Task: estimate the DLPNO-CCSD(T)/CBS//B3LYP-D4 plus ωB97M-V/SMD solvation result for the Al-N hydrolysis step in acidic wet etching of AlN (modeled by the AlCl2(H2O)-NH2 cluster) with aqueous H3O⁺ (1 M etchant, +3 explicit H2O, hydrolytic cleavage) (remark: this method missed its lab check; the change with temperature is unreliable; the metal has fewer neighbors than in many solids, so may react far more easily than its film; the metal may hold too few waters; ωB97M-V's barriers on metals are below measured ones).
Answer: decadic logarithm of the Eyring–Polanyi rate per bond in s⁻¹ at 80 °C with etchant at 1 mol dm⁻³ 4.0 and decadic logarithm of the Eyring–Polanyi rate per bond in s⁻¹ at 160 °C with etchant at 1 mol dm⁻³ 4.9

Task: estimate the LC-ωPBE-D3(BJ)/SMD//B3LYP-D4 result for the Ge–Ge bond-breaking reaction of NH4⁺/HF2⁻ with GeH(GeH3)(OH)-GeH3, a cluster model for germanium, in water (1 M pre-complexed etchant, +3 explicit H2O, direct reaction, no adduct formed) (remark: this method missed its lab check; the change with temperature is unreliable; a lower path may exist; ωB97M-V's barriers for Ge and SiGe are far above those from measured etch rates).
Answer: log10 of the Eyring rate constant per bond (s⁻¹) at 80 °C and 1 M preassociated etchant -11.2

Q: What does LC-ωPBE-D3(BJ)/SMD//B3LYP-D4 give for the scission by HF(aq) with H3PO4(aq) of the Si–N bond in the Si(OH)2F-NHSiH3 cluster model of SiN_x (3 additional explicit water molecules, 1 M preassociated etchant, associative pathway) (remark: this method missed its lab check; the change with temperature is unreliable; ωB97M-V's Si-N barriers are far below those from measured etch rates)?
A: The log10 of the Eyring rate constant per bond (s⁻¹) at 80 °C and 1 M preassociated etchant is 4.0 and the log10 of the Eyring rate constant per bond (s⁻¹) at 160 °C and 1 M preassociated etchant is 3.5.

Q: What does ωB97M-V/SMD//B3LYP-D4 give for the aqueous cleavage of the Hf-O bond of Hf(OH)3-OSi(OH)3 (a cluster model of a silicate of Hf) by HCl (3 further explicit waters, etchant at 1 mol/L, its parts already together, a path on which the metal first binds the new group) (remark: this method missed its lab check; the change with temperature is unreliable; the metal has fewer neighbors than in many solids, so may react far more easily than its film; the metal may hold too few waters; ωB97M-V's barriers on metals are below measured ones; forms with a further bridge, which can be much lower, were left out)?
A: The log10 of the Eyring rate constant per bond (s⁻¹) at 80 °C and 1 M preassociated etchant is 2.4.

Q: What does ωB97M-V/SMD//B3LYP-D4 give for the aqueous cleavage of the In-N bond of In(OH)F(H2O)-NHIn(OH)2(H2O) (a cluster model of InN) by HCl (3 further explicit waters, etchant at 1 mol/L, its parts already together, a path on which the metal first binds the new group) (remark: this method missed its lab check; the metal has fewer neighbors than in many solids, so may react far more easily than its film; the metal may hold too few waters; ωB97M-V's barriers on metals are below measured ones; forms with a further bridge, which can be much lower, were left out)?
A: The log10 of the Eyring rate constant per bond (s⁻¹) at 25 °C and 1 M preassociated etchant is 1.2.

Task: estimate the LC-ωPBE-D3(BJ)/SMD//B3LYP-D4 result for aqueous-phase Si–Br bond breaking induced by the OH⁻ ion in Si(SiH3)3–Br (model cluster for halogen-etched silicon) (+1 explicit H2O, [etchant] = 1 M, direct attack, no adduct formed) (remark: this method missed its lab check; the change with temperature is unreliable; rough, as its top isn't a saddle; with so few waters the barrier may be far off).
Answer: decadic logarithm of the Eyring–Polanyi rate per bond in s⁻¹ at 80 °C with etchant at 1 mol dm⁻³ 6.9

Task: estimate the r2SCAN-D4/SMD//B3LYP-D4 result for the aqueous cleavage of the Si-O bond of Si(CH3)2(OH)-OSi(OH)3 (a cluster model of a low-k organosilicate) by H2F3⁻ (3 further explicit waters, etchant at 1 mol/L, associative path) (remark: this method missed its lab check; the change with temperature is unreliable).
Answer: decadic logarithm of the Eyring–Polanyi rate per bond in s⁻¹ at 80 °C with etchant at 1 mol dm⁻³ 1.6

Q: What does LC-ωPBE-D3(BJ)/SMD//B3LYP-D4 give for the wet-etch step in which HF and H3O⁺ in water jointly break the Ge-O bond of the SiGe cluster model Ge(SiH3)3-OH (3 additional explicit water molecules, 1 M preassociated etchant, associative pathway) (remark: this method missed its lab check; the change with temperature is unreliable; rough, as its top isn't a saddle)?
A: The log10 of the Eyring rate constant per bond (s⁻¹) at 80 °C and 1 M preassociated etchant is 6.7.

Task: estimate the LC-ωPBE-D3(BJ)/SMD//B3LYP-D4 result for Ge–O bond cleavage by aqueous F⁻ in Ge(OH)3-OSiH3 (a cluster model of SiGe oxide) (6 extra explicit H2O, [etchant] = 1 M, associative pathway) (remark: this method missed its lab check; the change with temperature is unreliable).
Answer: decadic logarithm of the Eyring–Polanyi rate per bond in s⁻¹ at 80 °C with etchant at 1 mol dm⁻³ 2.7

Task: estimate the PBE0-D3(BJ)/SMD//B3LYP-D4 result for HF-mediated aqueous cleavage of the Hf-O bond, doped/mixed HfO2 cluster model Hf(OH)3-OZr(OH)3 (3 additional explicit H₂O, etchant at 1 mol L⁻¹, path starting with binding of the new group at the metal center) (remark: this method missed its lab check; the change with temperature is unreliable; the metal has fewer neighbors than in many solids, so may react far more easily than its film; the metal may hold too few waters; ωB97M-V's barriers on metals are below measured ones; forms with a further bridge, which can be much lower, were left out).
Answer: decadic logarithm of the Eyring–Polanyi rate per bond in s⁻¹ at 80 °C with etchant at 1 mol dm⁻³ 6.1

Task: estimate the r2SCAN-D4/SMD//B3LYP-D4 result for the aqueous etch step in which the Si-O bond of the Ga-silicate cluster SiF3-OGa(OH)2(H2O) is acid-hydrolyzed with H3O⁺ (3 extra explicit H2O, [etchant] = 1 M, associative pathway) (remark: this method missed its lab check; the change with temperature is unreliable; the metal has fewer neighbors than in many solids, so may react far more easily than its film; the metal may hold too few waters; forms with a further bridge, which can be much lower, were left out).
Answer: decadic logarithm of the Eyring–Polanyi rate per bond in s⁻¹ at 80 °C with etchant at 1 mol dm⁻³ 8.0 and decadic logarithm of the Eyring–Polanyi rate per bond in s⁻¹ at 160 °C with etchant at 1 mol dm⁻³ 7.9

Q: What does LC-ωPBE-D3(BJ)/SMD//B3LYP-D4 give for Sc(OH)F(H2O)–NHSc(OH)2(H2O) + H2O (aqueous Sc–N cleavage, ScN cluster model) (hydrolyzed in pure water, 3 more waters included explicitly) (remark: this method missed its lab check; the change with temperature is unreliable; the metal has fewer neighbors than in many solids, so may react far more easily than its film; the metal may hold too few waters; ωB97M-V's barriers on metals are below measured ones; forms with a further bridge, which can be much lower, were left out)?
A: The log₁₀(k_TST/s⁻¹) per bond (pure H₂O, 80 °C) is 3.9 and the log₁₀(k_TST/s⁻¹) per bond (pure H₂O, 160 °C) is 4.9.